DFT results

* YScSe<sub>2</sub>O<sub>6</sub>F<sub>2</sub> in Pm, monoclinic: GGA-PBEsol energy of mixing from YSeO3F and ScSeO3F in the P21/m structure 21.10 meV/atom, hole mass (harmonic mean over directions) 1.738 m_e